Computed values

Cu3Zr4N4S4 (space group R-3m), element: Cu, temperature: 600, vacancies: 0 by PET-MAD corrected by r2SCAN, by classical dynamics -> log₁₀ of the 600 K Cu self-diffusivity D* (defect-free lattice, may be an upper limit) -6.04 log₁₀ of cm²/s, activation energy for Cu diffusion in the perfect crystal from MD with a DFT-corrected potential 0.31 eV
Cu<sub>7</sub>Se<sub>4</sub> (space group P-1), element: Cu, temperature: 600, vacancies: 0 by PET-MAD corrected by r2SCAN, by classical dynamics -> log₁₀ of the 600 K Cu self-diffusivity D* (defect-free lattice, may be an upper limit) -5.08 log₁₀ of cm²/s, activation energy for Cu diffusion in the perfect crystal from MD with a DFT-corrected potential 0.21 eV
Cu<sub>5</sub>TeS<sub>3</sub> (space group R3m), element: Cu, temperature: 600, vacancies: 0 by PET-MAD corrected by r2SCAN, by classical dynamics -> log₁₀ of the 600 K Cu self-diffusivity D* (defect-free lattice, may be an upper limit) -5.49 log₁₀ of cm²/s, activation energy for Cu diffusion in the perfect crystal from MD with a DFT-corrected potential 0.21 eV
cuprous sulfide (space group P-31c), element: Cu, temperature: 600, vacancies: 0 by PET-MAD corrected by r2SCAN, by classical dynamics -> log₁₀ of the 600 K Cu self-diffusivity D* (defect-free lattice, may be an upper limit) -5.01 log₁₀ of cm²/s, log₁₀ σ_Cu (ionic, 600 K, perfect crystal, MD with DFT-corrected potential, value or upper limit) 0.33 S/cm, activation energy for Cu diffusion in the perfect crystal from MD with a DFT-corrected potential 0.19 eV
NaCu5S3 (space group P6322), element: Cu, temperature: 600, vacancies: 0 by PET-MAD corrected by r2SCAN, by classical dynamics (remark: an upper limit) -> log₁₀ of the 600 K Cu self-diffusivity D* (defect-free lattice, may be an upper limit) -7.47 log₁₀ of cm²/s
Cu<sub>5</sub>MnSe<sub>4</sub> (space group Imma), element: Cu, temperature: 600, vacancies: 0 by PET-OMat corrected by r2SCAN, by classical dynamics -> log₁₀ of the 600 K Cu self-diffusivity D* (defect-free lattice, may be an upper limit) -6.31 log₁₀ of cm²/s
Cu<sub>16</sub>Se<sub>3</sub>S<sub>5</sub> (space group P2), element: Cu, temperature: 600, vacancies: 0 by PET-MAD corrected by r2SCAN, by classical dynamics -> log₁₀ of the 600 K Cu self-diffusivity D* (defect-free lattice, may be an upper limit) -4.89 log₁₀ of cm²/s, log₁₀ σ_Cu (ionic, 600 K, perfect crystal, MD with DFT-corrected potential, value or upper limit) 0.60 S/cm, activation energy for Cu diffusion in the perfect crystal from MD with a DFT-corrected potential 0.17 eV
Cu<sub>8</sub>P<sub>2</sub>S<sub>5</sub> (space group Pmn2<sub>1</sub>), element: Cu, temperature: 600, vacancies: 0 by PET-MAD corrected by r2SCAN, by classical dynamics -> log₁₀ of the 600 K Cu self-diffusivity D* (defect-free lattice, may be an upper limit) -6.15 log₁₀ of cm²/s, log₁₀ σ_Cu (ionic, 600 K, perfect crystal, MD with DFT-corrected potential, value or upper limit) -1.07 S/cm, activation energy for Cu diffusion in the perfect crystal from MD with a DFT-corrected potential 0.46 eV